WO⁻ formation through loss of neutral OH in DEA to gaseous WO(OH) / CCSD(T)//ωB97X-D3(BJ) (remark: not checked against measurements) / minimum energy thermochemically required for the reaction at 0 K: 3.80 eV
gas-phase dissociative ionization e⁻ + NMe2Pr → nPr + NMe2⁺ + 2 e⁻, parent molecule: N,N-dimethylpropylamine / r2SCAN-D4//ωB97X-D3(BJ) (remark: a ground state's spin is unsure; the ion is taken intact, though it has a lower isomer) / minimum energy thermochemically required for the reaction at 0 K: 11.48 eV
gas-phase dissociative electron attachment e⁻ + Mg(allyl)2 → Mg(allyl)⁻ + allyl / CCSD(T)//ωB97X-D3(BJ) (remark: not checked against measurements) / minimum energy thermochemically required for the reaction at 0 K: 1.19 eV
gas-phase dissociative electron attachment e⁻ + YCl2(SMe) → YCl2⁻ + SMe / r2SCAN-D4//ωB97X-D3(BJ) (remark: not checked against measurements) / minimum energy thermochemically required for the reaction at 0 K: 2.51 eV
the gas-phase dissociative electron attachment e⁻ + SH(NEtMe) → SH⁻ + NEtMe / PBE0-D3(BJ)//ωB97X-D3(BJ) (remark: not checked against measurements) / minimum energy thermochemically required for the reaction at 0 K: 0.22 eV
the gas-phase dissociative ionization e⁻ + Sb(NH2)2 → Sb(NH2)⁺ + NH2 + 2 e⁻ / r2SCAN-D4//ωB97X-D3(BJ) (remark: not checked against measurements) / minimum energy thermochemically required for the reaction at 0 K: 9.89 eV
the gas-phase dissociative electron attachment e⁻ + Mo(NtBu)Br2 → MoBr2 + NtBu⁻ / PBE0-D3(BJ)//ωB97X-D3(BJ) (remark: not checked against measurements) / minimum energy thermochemically required for the reaction at 0 K: 4.59 eV
gas-phase dissociative ionization e⁻ + HfCl3(NHtBu) → HfCl3⁺ + NHtBu + 2 e⁻ / PBE0-D3(BJ)//ωB97X-D3(BJ) (remark: not checked against measurements) / minimum energy thermochemically required for the reaction at 0 K: 12.19 eV
the gas-phase dissociative ionization e⁻ + SnHMe2 → SnHMe + CH3⁺ + 2 e⁻ / B2GP-PLYP-D3(BJ)//ωB97X-D3(BJ) (remark: not checked against measurements) / minimum energy thermochemically required for the reaction at 0 K: 11.42 eV
ion-pair production in the gas phase (e + VI3 → VI2⁺ + I⁻ + e) / CCSD(T)//ωB97X-D3(BJ) (remark: not checked against measurements; some of this molecule's thresholds have a large triples correction; spin-contaminated) / minimum energy thermochemically required for the reaction at 0 K: 7.68 eV
InF⁺ formation from gas-phase InFBr (e⁻ + InFBr → InF⁺ + Br + 2e⁻) / B2GP-PLYP-D3(BJ)//ωB97X-D3(BJ) (remark: not checked against measurements) / minimum energy thermochemically required for the reaction at 0 K: 11.27 eV
gas-phase dissociative electron attachment e⁻ + Mo(allyl) → Mo⁻ + allyl / r2SCAN-D4//ωB97X-D3(BJ) (remark: not checked against measurements) / minimum energy thermochemically required for the reaction at 0 K: 1.25 eV
gas-phase DEA reaction RuOBr3 + e⁻ → RuOBr2 + Br⁻ / B2GP-PLYP-D3(BJ)//ωB97X-D3(BJ) (remark: not checked against measurements; a ground state's spin is unsure) / minimum energy thermochemically required for the reaction at 0 K: -1.22 eV
gas-phase dissociative ionization e⁻ + InMe(CF3) → InMe⁺ + CF3 + 2 e⁻ / r2SCAN-D4//ωB97X-D3(BJ) (remark: not checked against measurements) / minimum energy thermochemically required for the reaction at 0 K: 8.44 eV
the gas-phase dissociative ionization e⁻ + SnCl3(SMe) → SnCl2(SMe) + Cl⁺ + 2 e⁻ / ωB97M-V//ωB97X-D3(BJ) (remark: not checked against measurements) / minimum energy thermochemically required for the reaction at 0 K: 16.58 eV
gas-phase ion-pair formation e⁻ + iPrOH → (CH3)2COH⁺ + H⁻ + e⁻, parent molecule: isopropanol / CCSD(T)//ωB97X-D3(BJ) (remark: not checked against measurements) / minimum energy thermochemically required for the reaction at 0 K: 9.44 eV
the gas-phase dissociative electron attachment e⁻ + TaF5(NH3) → TaF5⁻ + NH3 / B2GP-PLYP-D3(BJ)//ωB97X-D3(BJ) (remark: not checked against measurements) / minimum energy thermochemically required for the reaction at 0 K: 0.25 eV
ion-pair production in the gas phase (e + CClBrI → CBrI⁺ + Cl⁻ + e) / r2SCAN-D4//ωB97X-D3(BJ) (remark: not checked against measurements) / minimum energy thermochemically required for the reaction at 0 K: 7.84 eV
the gas-phase dissociative ionization e⁻ + MoCl4(NH2) → MoCl4 + NH2⁺ + 2 e⁻ / B2GP-PLYP-D3(BJ)//ωB97X-D3(BJ) (remark: not checked against measurements) / minimum energy thermochemically required for the reaction at 0 K: 13.38 eV
the gas-phase dissociative ionization e⁻ + SiHCl2 → SiHCl⁺ + Cl + 2 e⁻ / B2GP-PLYP-D3(BJ)//ωB97X-D3(BJ) (remark: not checked against measurements) / minimum energy thermochemically required for the reaction at 0 K: 12.38 eV
gas-phase dissociative ionization e⁻ + PhCHO → Ph⁺ + HCO + 2 e⁻, parent molecule: benzaldehyde / CCSD(T)//ωB97X-D3(BJ) / minimum energy thermochemically required for the reaction at 0 K: 12.45 eV
gas-phase electron-impact dissociative ionization Mo(CO)(NH3) + e⁻ → CO⁺ + Mo(NH3) + 2e⁻ / B2GP-PLYP-D3(BJ)//ωB97X-D3(BJ) (remark: not checked against measurements; a ground state's spin is unsure) / minimum energy thermochemically required for the reaction at 0 K: 15.37 eV
gas-phase dissociative attachment (e + Ta(SH) → SH + Ta⁻) / B2GP-PLYP-D3(BJ)//ωB97X-D3(BJ) (remark: not checked against measurements; a ground state's spin is unsure; spin-contaminated; an atom's spin-orbit lowering may be too small) / minimum energy thermochemically required for the reaction at 0 K: 3.49 eV
C2F5⁺ formation from gas-phase C2HF5 (e⁻ + C2HF5 → C2F5⁺ + H + 2e⁻), parent molecule: pentafluoroethane / CCSD(T)//ωB97X-D3(BJ) / minimum energy thermochemically required for the reaction at 0 K: 13.67 eV
Cl-loss channel forming TaClBr⁻ in DEA to gaseous TaCl2Br / r2SCAN-D4//ωB97X-D3(BJ) (remark: not checked against measurements; a ground state's spin is unsure) / minimum energy thermochemically required for the reaction at 0 K: 3.58 eV
gas-phase ion-pair formation e⁻ + 4-MeC6H4NH2 → C7H7⁺ (SMILES Cc1cc[c]cc1) + NH2⁻ + e⁻, parent molecule: 4-methylaniline / PBE0-D3(BJ)//ωB97X-D3(BJ) (remark: not checked against measurements) / minimum energy thermochemically required for the reaction at 0 K: 11.98 eV
ion-pair production in the gas phase (e + AlH(OH)2 → Al(OH)2⁺ + H⁻ + e) / CCSD(T)//ωB97X-D3(BJ) (remark: not checked against measurements; a structure keeps a stray imaginary mode) / minimum energy thermochemically required for the reaction at 0 K: 10.20 eV
gas-phase dissociative ionization e⁻ + SiH2(SMe) → SiH(SMe)⁺ + H + 2 e⁻ / CCSD(T)//ωB97X-D3(BJ) (remark: not checked against measurements) / minimum energy thermochemically required for the reaction at 0 K: 10.74 eV
gas-phase dissociative ionization e⁻ + BMe2(NMe3) → BMe2⁺ + NMe3 + 2 e⁻ / CCSD(T)//ωB97X-D3(BJ) (remark: not checked against measurements) / minimum energy thermochemically required for the reaction at 0 K: 7.20 eV
gas-phase dissociative ionization e⁻ + MgCp → Mg⁺ + Cp + 2 e⁻ / r2SCAN-D4//ωB97X-D3(BJ) (remark: not checked against measurements) / minimum energy thermochemically required for the reaction at 0 K: 9.51 eV
electron-induced loss of a singly charged oxygen cation from gas-phase ReO2 leaving neutral ReO and 2 free electrons / r2SCAN-D4//ωB97X-D3(BJ) (remark: not checked against measurements; a ground state's spin is unsure; lacks the spin-orbit correction) / minimum energy thermochemically required for the reaction at 0 K: 20.97 eV
gas-phase dissociative electron attachment e⁻ + c-C4H6F2 → C4H6F⁻ (SMILES F[C]1CCC1) + F, parent molecule: 1,1-difluorocyclobutane / B2GP-PLYP-D3(BJ)//ωB97X-D3(BJ) (remark: not checked against measurements) / minimum energy thermochemically required for the reaction at 0 K: 4.87 eV